When Mg2Mn2SnSb (P4mm) is calculated with r2SCAN, the shear modulus is 32 GPa and the Young's modulus is 81 GPa. When K<sub>2</sub>SrTc<sub>2</sub>O<sub>5</sub>F<sub>2</sub> (P2<sub>1</sub>/m, no. 11) is calculated with r2SCAN, the net magnetic moment is 0.00 μB per atom. We ran r2SCAN+U on Co2IrO4 (C2221) and found that its density is 8.06 g/cm³, its energy above competing phases is 69 meV/atom and its states at Fermi level is 0.22 per eV per atom. We ran r2SCAN on the (010) surface plane of Ti<sub>2</sub>VAl (Cmcm, no. 63) and found that its surface energy is 2.07 J/m². We ran r2SCAN on Th<sub>3</sub>Ni<sub>3</sub>Bi<sub>4</sub> (P4/nmm, no. 129) and found that its formation energy is -0.48 eV per atom. We ran r2SCAN on CoNi<sub>6</sub>Ga (P4/mmm, no. 123) and found that its volume is 10.8 Å³ per atom. We ran r2SCAN+rVV10 on FeGa<sub>2</sub>S<sub>5</sub> (Pnma, no. 62) and found that its volume is 20.1 Å³ per atom. When Cu2O3 (R-3c) is calculated with r2SCAN+U, the shear modulus is 97 GPa and the Young's modulus is 251 GPa.